First-principles data

At the ωB97X-D3(BJ) level, gaseous W(CO)(PH3)⁻ (doublet, anion of: carbonyl(phosphine)tungsten) shows a zero-point energy of 0.955 eV, a lowest vibrational frequency in the harmonic approximation of 121 cm^-1 and a highest harmonic frequency of 2351 cm^-1.
According to ωB97X-D3(BJ), gaseous Mo(MeCp)(NO) (name: (methylcyclopentadienyl)(nitrosyl)molybdenum) (remark: a ground state's spin is unsure) has a zero-point energy of 3.271 eV.
At the ωB97X-D3(BJ) level, gaseous GeCl3(NHtBu) (name: (tert-butylamino)trichlorogermane) shows a zero-point energy of 3.922 eV.
According to ωB97X-D3(BJ), gaseous TeCl(OiPr)⁺ (doublet, cation of: chloro(isopropoxo)tellurium) (remark: the ion is at best metastable) has a zero-point energy of 2.716 eV.
According to ωB97X-D3(BJ), gaseous Ni(OAc)⁻ (triplet, anion of: (acetato)nickel) (remark: a ground state's spin is unsure) has a zero-point energy of 1.385 eV, a lowest vibrational frequency in the harmonic approximation of 17 cm^-1 and a highest harmonic frequency of 3158 cm^-1.
According to ωB97X-D3(BJ), gaseous Sn(vinyl)2⁺ (doublet, cation of: divinyltin) has a zero-point energy of 2.273 eV.
At the ωB97X-D3(BJ) level, gaseous BO2⁻ (singlet, anion of: boron dioxide) shows a zero-point energy of 0.267 eV.
According to ωB97X-D3(BJ), gaseous YCl3(NCMe) (name: (acetonitrile)trichloroyttrium) has a zero-point energy of 1.369 eV.
At the ωB97X-D3(BJ) level, gaseous Mo(OAc)2 (name: bis(acetato)molybdenum) shows a zero-point energy of 2.815 eV.
According to ωB97X-D3(BJ), gaseous OtBu (name: tert-butoxyl radical) has a zero-point energy of 3.354 eV.
According to ωB97X-D3(BJ), gaseous CHCl⁻ (doublet, anion of: chloromethylene) has a zero-point energy of 0.276 eV.
According to ωB97X-D3(BJ), gaseous IrHCl2⁺ (quartet, cation of: dichlorohydridoiridium) has a zero-point energy of 0.258 eV.
At the ωB97X-D3(BJ) level, gaseous Mn(OH)(CO)3 (name: tricarbonyl(hydroxo)manganese) shows a zero-point energy of 1.062 eV.
At the ωB97X-D3(BJ) level, gaseous In(OiPr)⁺ (doublet, cation of: isopropoxoindium) shows a zero-point energy of 2.597 eV.
According to ωB97X-D3(BJ), gaseous IrCp(CO)(N2) (name: carbonyl(cyclopentadienyl)(dinitrogen)iridium) has a zero-point energy of 2.784 eV.
According to ωB97X-D3(BJ), gaseous TiI3⁺ (singlet, cation of: titanium triiodide) has a zero-point energy of 0.079 eV.
At the ωB97X-D3(BJ) level, gaseous Ge(OH)(OtBu) (name: (tert-butoxo)(hydroxo)germanium) shows a zero-point energy of 3.814 eV.
According to ωB97X-D3(BJ), gaseous GaCl(NMe2) (name: chloro(dimethylamido)gallium) has a zero-point energy of 2.272 eV.
According to ωB97X-D3(BJ), gaseous Si(NH2)(OMe)2⁻ (singlet, anion of: amidodimethoxosilicon) has a zero-point energy of 2.981 eV.
According to ωB97X-D3(BJ), gaseous SrI (name: strontium monoiodide) (remark: the neutral has a lower form) has a zero-point energy of 0.013 eV and a harmonic wavenumber (ωe) of 210 cm^-1.
At the ωB97X-D3(BJ) level, gaseous ReCl2⁺ (quintet, cation of: rhenium dichloride) shows a zero-point energy of 0.065 eV.
At the ωB97X-D3(BJ) level, gaseous ZnEtPh⁺ (doublet, cation of: ethyl(phenyl)zinc) shows a zero-point energy of 4.170 eV.
At the ωB97X-D3(BJ) level, gaseous WFCl3 (name: trichlorofluorotungsten) shows a zero-point energy of 0.151 eV, a lowest vibrational frequency in the harmonic approximation of 70 cm^-1 and a highest harmonic frequency of 682 cm^-1.
At the ωB97X-D3(BJ) level, gaseous CuCp(PH3) (name: (cyclopentadienyl)(phosphine)copper) shows a zero-point energy of 3.032 eV.